Formula & Symmetry & Functional & Remark & Enthalpy of mixing ΔH$_{mix}$ from the Fm$\bar{3}$m end members PdAl$_2$ and PtAl$_2$ [meV/atom] \\
\hline
tetragonal PdPtAl$_4$ & P4/mmm, tetragonal & hybrid DFT (HSE06) & doubtful: it includes the strain energy of another functional's geometry & 1.377 \\